Within DFT (r2SCAN), rhombohedral Lu6TeO12 [R-3] (on the lattice of Y6TeO12) is found to have a min. optical phonon freq. at Γ (imag. as negative) of 77.94 cm⁻¹.
rhombohedral CdZn4Se2Te3 [R3m] (+2% uniaxial strain along [1-100], other dimensions held) was studied in DFT (r2SCAN), where its min. optical phonon freq. at Γ (imag. as negative) equals 26.67 cm⁻¹.
Within PET-MAD-S 1.6 (machine-learned potential), half-Heusler ZrRuTe is found to have a min. optical phonon freq. at Γ (imag. as negative) of 180.1 cm⁻¹.
Within DFT (PBEsol), PbMg3TeSSe2 [Cm] is found to have a min. optical phonon freq. at Γ (imag. as negative) of 52.67 cm⁻¹, a one-third of the trace of the high-frequency dielectric tensor of 6.494 and a long-wavelength refractive index n∞ averaged over polarisation directions of 2.548.
orthorhombic MnCo [Pmma] was studied in DFT (r2SCAN), where its min. optical phonon freq. at Γ (imag. as negative) equals 157.1 cm⁻¹.
Within PET-OMAD-S (machine-learned potential), monoclinic Sc6Bi2PS3 [C2/m] is found to have a min. optical phonon freq. at Γ (imag. as negative) of 71.09 cm⁻¹.
hexagonal YHfN [P-6m2] was studied in DFT (r2SCAN), where its min. optical phonon freq. at Γ (imag. as negative) equals 54.38 cm⁻¹.
trigonal WMoC [P-3m1] was studied in PET-MAD-S 1.6 (machine-learned potential), where its min. optical phonon freq. at Γ (imag. as negative) equals 65.18 cm⁻¹.
Within HISS, YNi4Ge [Cmmm] is found to have a min. optical phonon freq. at Γ (imag. as negative) of 97.24 cm⁻¹.
orthorhombic ScGaAlN3 [Imm2] was studied in MACE-MPA-0 (machine-learned potential), where its min. optical phonon freq. at Γ (imag. as negative) equals 37.93 cm⁻¹.
Within DFT (PBEsol), hexagonal MoSiB4 [P6/mmm] is found to have a min. optical phonon freq. at Γ (imag. as negative) of -151.5 cm⁻¹.
trirutile magnesium tantalate (+1.6% uniaxial strain along [110], other dimensions held) was studied in MACE-MPA-0+D3(BJ) (machine-learned potential), where its min. optical phonon freq. at Γ (imag. as negative) equals 11.22 cm⁻¹.
Within DFT (PBEsol), orthorhombic CdHg4SSe4 [Imm2] is found to have a min. optical phonon freq. at Γ (imag. as negative) of 18.49 cm⁻¹.
tetragonal CaRhSn [P4/nmm] was studied in DFT (PBEsol), where its min. optical phonon freq. at Γ (imag. as negative) equals 92.23 cm⁻¹.
orthorhombic La2PdGe [Amm2] was studied in PET-MAD-S 1.6 (machine-learned potential), where its min. optical phonon freq. at Γ (imag. as negative) equals 74.16 cm⁻¹.
Within hybrid DFT (HSE06), cubic AlIn3Te4 [Pm-3m] is found to have a min. optical phonon freq. at Γ (imag. as negative) of 24.10 cm⁻¹.